AuIrTi4 (110) surface (P4/mmm), 8.6 Å film by r²SCAN+SOC -> calculated band gap 0.00 eV
Ga3TeSeS (Cm), sheet, 1 layer by HSE06+D3 -> calculated band gap 2.33 eV
Ag2Cl3Rb, (010) surface slab, about 8 Å thick (on the ordered crystal's own axes), with Cu for the outermost Ag by PBEsol -> calculated band gap 0.75 eV
PbTe4Zn2 (Fmm2) by HSE06 -> calculated band gap 0.00 eV
InNi2Sn3 (Pn-3m) by LDA -> calculated band gap 0.00 eV
Zr4Se3Te5 (Pm), sheet, 1 layer by HSE06+D3(BJ) (remark: doubtful) -> calculated band gap 0.24 eV
HfRuSi (100) surface (Pnma), 9.5 Å film by HSE06 -> calculated band gap 0.00 eV
BiBrMgS2, (100) surface slab, about 13 Å thick (on the ordered crystal's own axes) by MS-PBEl -> calculated band gap 1.46 eV